Pb2TiTaO6 (P4/mmm), -0.5% uniaxial strain along [100] by DFT-PBEsol => density of states N(E) averaged over approximately E_F ± 0.2 eV 0.292 states/eV per atom, spin polarisation of the electronic states near the Fermi level 15.67 %, ΔE vs. the undeformed cell 0.363 meV/atom, uniaxial stress (tension positive) -1.520 GPa
tetragonal cadmium tin oxide (CdSnO2) (P4/mmm, tetragonal) by DFT-PBEsol => density of states N(E) averaged over approximately E_F ± 0.2 eV 0.123 states/eV per atom, modulus of rigidity (Hill average) 36.67 GPa, modulus of elasticity (Hill average) 100.1 GPa, elastic stiffness constant C11 164.0 GPa, elastic stiffness constant C12 111.9 GPa, elastic stiffness constant C13 90.47 GPa
WC-type tantalum(III) nitride by PBE+SOC => density of states N(E) averaged over approximately E_F ± 0.2 eV 0.022 states/eV per atom
Ti2SSe3, 2D sheet by LDA (VWN) => density of states N(E) averaged over approximately E_F ± 0.2 eV 0.259 states/eV per atom
orthorhombic WMo intermetallic (Ama2, orthorhombic) by optB88-vdW => density of states N(E) averaged over approximately E_F ± 0.2 eV 0.505 states/eV per atom
TiW (P3m1) by DFT-PBEsol => density of states N(E) averaged over approximately E_F ± 0.2 eV 1.321 states/eV per atom
tetragonal Na3In intermetallic (I4/mmm, tetragonal), at a pressure of 6 GPa by DFT-PBE => density of states N(E) averaged over approximately E_F ± 0.2 eV 0.472 states/eV per atom, ⟨v_F⟩ 6.381 10⁵ m/s
NiAg (R-3m), +1% uniaxial strain along [0001] by WC (remark: doubtful) => density of states N(E) averaged over approximately E_F ± 0.2 eV 1.023 states/eV per atom